First-principles data

Calculations on a C atom (bonded to H, 2 C and Hf; one of 5 alike) of intact adsorbed HfCp(NMe2)3 on fluorinated monoclinic HfO2(001), with 7.6 bridging F per nm² (coverage 0.95 per nm²) with r2SCAN+rVV10 (remark: one of several forms of this termination; the surface is metastable, as it has a lower form) yield an interatomic distance between bonded C and H atoms of 1.07 Å, a lower end of the C–C bond-length range of 1.40 Å, a largest bonded C–C distance of 1.41 Å, an interatomic distance between bonded C and Hf atoms of 2.65 Å and a z coordinate relative to the highest non-hydrogen atom of the slab without adsorbate of 2.9 Å.